Computed values

HfNbAlC (P-6m2), zirconium on the niobium site (Zr_{Nb}) (site 1 of 2), x_Zr = 8.33% by GGA-PBE -> lattice constant a 3.189 Å, lattice constant c 28.51 Å, mean distance from the doped site to its 3 nearest neighbours 2.289 Å, change in volume per atom 0.757 %
TaPbS2 (P63/mmc), O substituting for S, 25% O by r²SCAN -> lattice constant a 3.279 Å, lattice constant c 17.17 Å, mean distance from the doped site to its 3 nearest neighbours 2.213 Å, change in volume per atom -8.546 %
BaSrTi2O6 (R3m), Fe substituting for Ti (site 1 of 2), 1 in 6 by GGA-PBEsol -> lattice constant a 5.540 Å, lattice constant c 13.58 Å, mean distance from the doped site to its 6 nearest neighbours 1.908 Å, change in volume per atom -2.572 %
Sn4S5Se3 (Pm), I substituting for Se (site 3 of 3), 1 in 6 by PBE+D3(BJ) -> lattice constant a 6.495 Å, lattice constant b 3.758 Å, lattice constant c 12.03 Å, mean distance from the doped site to its 3 nearest neighbours 3.034 Å, change in volume per atom 2.889 %
ordered In0.5Ga0.5YN2 (P-42m) by GGA-PBE -> lattice constant a 5.086 Å, lattice constant c 4.962 Å
ordered BiSbSe0.5Te2.5 (C2/m) by PBE+D3(BJ) -> lattice constant a 20.09 Å, lattice constant b 4.288 Å, lattice constant c 7.423 Å, density 7.213 g/cm³, mean distance to the nearest neighbour 3.027 Å, β of the conventional cell 96.90 °
Sb2O5 (antimonic oxide) (Cmcm) by GGA-PBEsol -> lattice constant a 3.975 Å, lattice constant b 10.15 Å, lattice constant c 9.701 Å, density 5.490 g/cm³, mean distance to the nearest neighbour 1.986 Å, mean distance from Sb to its 6 nearest neighbours 2.020 Å; vs measured: Sb2O5 (C2/c): density = 6.7 g/cm³
FeNiS4 (P2/m) by LDA -> lattice constant a 4.446 Å, lattice constant b 3.387 Å, lattice constant c 5.362 Å, density 4.994 g/cm³, mean distance to the nearest neighbour 2.184 Å, β of the conventional cell 91.33 °
ScAlN2 (R3m) by LDA -> lattice constant a 3.222 Å, lattice constant c 16.06 Å
ordered Sn0.5Ge2.5N4 (Pm) by r²SCAN -> lattice constant a 8.122 Å, lattice constant b 3.139 Å, lattice constant c 8.208 Å, density 5.403 g/cm³, mean distance to the nearest neighbour 1.849 Å, β of the conventional cell 119.3 °
Ge2As2Te5 (P-3m1), silicon on the arsenic site (Si_{As}), x_Si = 25% by rev-vdW-DF2 -> lattice constant a 4.116 Å, lattice constant c 16.67 Å, mean distance from the doped site to its 6 nearest neighbours 2.908 Å, change in volume per atom -1.637 %
HfTaNbC3 (I4mm) by r²SCAN -> lattice constant a 3.200 Å, lattice constant c 13.55 Å, density 11.69 g/cm³, mean distance to the nearest neighbour 2.236 Å, shortest distance between two atoms 2.218 Å
ordered Mg0.5Cd0.5Sn0.5Si0.5O3 (R3), gold on the magnesium site (Au_{Mg}), 1 out of 4 by GGA-PBEsol -> lattice constant a 5.161 Å, lattice constant c 14.27 Å, mean distance from the doped site to its 6 nearest neighbours 2.310 Å, change in volume per atom 3.232 %
AuCl (aurous chloride) (I4_1/amd) by GGA-PBEsol -> lattice constant a 6.851 Å, lattice constant c 8.429 Å, density 7.804 g/cm³, mean distance to the nearest neighbour 2.289 Å, mean distance from Cl to its 2 nearest neighbours 2.289 Å; vs measured: a = 6.743, c = 8.694 Å (tetragonal), density = 7.57 g/cm³
Ru (elemental ruthenium), (001)-oriented slab, thickness ≈ 9 Å by GGA-PBEsol -> lattice constant a 2.666 Å, mean distance to the nearest neighbour 2.608 Å, height between the outermost atoms 7.371 Å
perovskite lanthanum scandium oxide, bismuth on the lanthanum site (Bi_{La}), 1 out of 8 by GGA-PBEsol -> lattice constant a 5.772 Å, lattice constant b 8.040 Å, lattice constant c 5.626 Å, mean distance from the doped site to its 8 nearest neighbours 2.626 Å, change in volume per atom -0.086 %